Simulation summary

HSE06 gives ordered In0.25Al0.75N (R3m) a theoretical band gap of 2.53 eV. HSE12s gives Ca2Ir2InSn3 (010) (Cm) (8.7 Å thick layer) a theoretical band gap of 0.00 eV. r²SCAN gives Mg4Cd6SeS3Te6 (C2) a theoretical band gap of 1.68 eV. vdW-DF-C09 predicts that SrAg2Te2 (P-3m1) has a theoretical band gap of 0.89 eV. rMS-RPBEl predicts that MgZrPtPd (110) (F-43m) (11.4 Å thick layer) has a theoretical band gap of 0.00 eV. HSE12s gives HfNb5Pd4Al6 (Amm2) a theoretical band gap of 0.00 eV. TASK predicts that the (101) surface of FrAlGe (P4/nmm) (7.9 Å film) has a theoretical band gap of 0.00 eV. HISS gives the (0001) surface of Mg3Au2Ag2 (R-3m) (20.1 Å film) a theoretical band gap of 0.00 eV. HISS predicts that MgCd8 (I4/mmm) has a theoretical band gap of 0.00 eV. PBEsol predicts that Al5S6 (C2/m) has a theoretical band gap of 0.00 eV. HSE06 gives MgPtPd4 (100) (Cmmm) (3.9 Å thick layer) a theoretical band gap of 0.00 eV. HSE06 predicts that MAX-phase niobium gallium carbide has a theoretical band gap of 0.00 eV. HSE12s gives hexagonal YH3O3 (P63/m) a theoretical band gap of 5.92 eV. WC predicts that strontium phosphide (10-10) (P-3m1) (13.2 Å thick layer) has a theoretical band gap of 0.00 eV. HSE06 predicts that the (110) surface of Co3Si (Cmcm) (14.2 Å film) has a theoretical band gap of 0.00 eV. As measured, bulk Co3Si (phase not stated) has a band gap of 0 eV (metallic, no gap). LDA predicts that La2PtNiZn4 (Amm2) has a theoretical band gap of 0.00 eV. HSE06 predicts that Ni3GeSe4 (100) (I-42m) (13.4 Å thick layer) has a theoretical band gap of 0.00 eV. HSE06 predicts that Ta6W5Ru (001) (Immm) (6.8 Å thick layer) has a theoretical band gap of 0.00 eV. HSE06 gives ordered Mg0.2Zn0.8Se (100) (I-4) (9.0 Å thick layer) a theoretical band gap of 2.22 eV. MS-PBEl gives AgIn2Te3I (010) (Cm) (11.1 Å thick layer) a theoretical band gap of 0.89 eV. HSEsol predicts that CoPTe (Pbca) has a theoretical band gap of 0.88 eV. HSE06 gives CaLa2ZrO6 (10-10) (R-3) (5.2 Å thick layer) a theoretical band gap of 4.04 eV. HSE06 gives the (11-20) surface of CsHgInCl6 (P312) (10.1 Å film) a theoretical band gap of 4.31 eV. HSE06 gives SrMgGa4 (P-6m2) a theoretical band gap of 0.00 eV.